Task: estimate the CCSD(T)//PBE0-D3(BJ) result for the gas-phase reaction [Y(OH)3]2 → 2 Y(OH)3 (remark: not checked against measurements).
Answer: 298 K dissociation enthalpy 274.7 kJ mol⁻¹

Q: What does harmonic transition-state theory on rev-vdW-DF2 give for the reaction PF* → F* + P* on Co/Si-terminated CoSi(100) (remark: this method missed its lab check on barriers)?
A: The log10 k_fwd (s⁻¹) at 200 °C is 10.3, the log10 k_fwd (s⁻¹) at 300 °C is 10.7, the log10 k_fwd (s⁻¹) at 400 °C is 11.0 and the 300 °C reverse rate constant per site at unit coverages, log10(k/s⁻¹) is 1.6.